Computed values

With optB88-vdW//rev-vdW-DF2, we obtain for SiH3N(CH3)2 adsorbed on Mo(110) (remark: the same calculation in rev-vdW-DF2 missed its lab check on binding energies; some starts fell apart, so it may be short-lived) an adsorption Gibbs free energy ΔG_ads(T, p) at T = 200 °C and p = 10 Pa, harmonic approximation of -1.45 eV, an adsorption Gibbs free energy ΔG_ads(T, p) at T = 300 °C and p = 10 Pa, harmonic approximation of -1.15 eV and an adsorption Gibbs free energy ΔG_ads(T, p) at T = 400 °C and p = 10 Pa, harmonic approximation of -0.85 eV.

Calculations on Al bearing 3 CH3CH(CH2)CH3 ligands, adsorbed on the mixed Al–Ir-terminated (110) facet of IrAl with r2SCAN+rVV10//rev-vdW-DF2 (remark: the same calculation in rev-vdW-DF2 missed its lab check on binding energies) yield an adsorption Gibbs free energy ΔG_ads(T, p) at T = 200 °C and p = 10 Pa, harmonic approximation of -0.69 eV, an adsorption Gibbs free energy ΔG_ads(T, p) at T = 300 °C and p = 10 Pa, harmonic approximation of -0.37 eV and an adsorption Gibbs free energy ΔG_ads(T, p) at T = 400 °C and p = 10 Pa, harmonic approximation of -0.06 eV.

With optB88-vdW//rev-vdW-DF2, we obtain for Ru(10-11) with adsorbed Al(CH3)3 (remark: the same calculation in rev-vdW-DF2 missed its lab check on binding energies; some starts fell apart, so it may be short-lived) an adsorption Gibbs free energy ΔG_ads(T, p) at T = 200 °C and p = 10 Pa, harmonic approximation of -0.86 eV, an adsorption Gibbs free energy ΔG_ads(T, p) at T = 300 °C and p = 10 Pa, harmonic approximation of -0.58 eV and an adsorption Gibbs free energy ΔG_ads(T, p) at T = 400 °C and p = 10 Pa, harmonic approximation of -0.30 eV.

With rev-vdW-DF2, we obtain for C2H6 adsorbed on Si-terminated C54-TiSi2(111) (remark: this method missed its lab check on binding energies) an adsorption Gibbs free energy ΔG_ads(T, p) at T = 200 °C and p = 10 Pa, harmonic approximation of 0.73 eV, an adsorption Gibbs free energy ΔG_ads(T, p) at T = 300 °C and p = 10 Pa, harmonic approximation of 0.91 eV and an adsorption Gibbs free energy ΔG_ads(T, p) at T = 400 °C and p = 10 Pa, harmonic approximation of 1.09 eV.

Calculations on RhI3 adsorbed on Rh(111) with r2SCAN+rVV10//rev-vdW-DF2 (remark: the same calculation in rev-vdW-DF2 missed its lab check on binding energies; the slab's lower magnetic state isn't used) yield an adsorption Gibbs free energy ΔG_ads(T, p) at T = 200 °C and p = 10 Pa, harmonic approximation of -5.90 eV, an adsorption Gibbs free energy ΔG_ads(T, p) at T = 300 °C and p = 10 Pa, harmonic approximation of -5.60 eV and an adsorption Gibbs free energy ΔG_ads(T, p) at T = 400 °C and p = 10 Pa, harmonic approximation of -5.32 eV.

Calculations on C2H2 adsorbed on Si-terminated NbSi2(10-12) with r2SCAN+rVV10//rev-vdW-DF2 (remark: the same calculation in rev-vdW-DF2 missed its lab check on binding energies) yield an adsorption Gibbs free energy ΔG_ads(T, p) at T = 200 °C and p = 10 Pa, harmonic approximation of -1.67 eV, an adsorption Gibbs free energy ΔG_ads(T, p) at T = 300 °C and p = 10 Pa, harmonic approximation of -1.41 eV and an adsorption Gibbs free energy ΔG_ads(T, p) at T = 400 °C and p = 10 Pa, harmonic approximation of -1.15 eV.

Calculations on atomic fluorine adsorbed on Si-terminated CoSi2(111) with rev-vdW-DF2 (remark: this method missed its lab check on binding energies) yield an adsorption Gibbs free energy ΔG_ads(T, p) at T = 200 °C and p = 10 Pa, harmonic approximation of -3.97 eV, an adsorption Gibbs free energy ΔG_ads(T, p) at T = 300 °C and p = 10 Pa, harmonic approximation of -3.76 eV and an adsorption Gibbs free energy ΔG_ads(T, p) at T = 400 °C and p = 10 Pa, harmonic approximation of -3.56 eV.

Calculations on cyclo[C(CH2CH3)CH2CH2CH2CH] adsorbed on Si-terminated IrSi(011) (axes b < a < c) with rev-vdW-DF2 (remark: this method missed its lab check on binding energies) yield an adsorption Gibbs free energy ΔG_ads(T, p) at T = 200 °C and p = 10 Pa, harmonic approximation of 0.19 eV, an adsorption Gibbs free energy ΔG_ads(T, p) at T = 300 °C and p = 10 Pa, harmonic approximation of 0.48 eV and an adsorption Gibbs free energy ΔG_ads(T, p) at T = 400 °C and p = 10 Pa, harmonic approximation of 0.77 eV.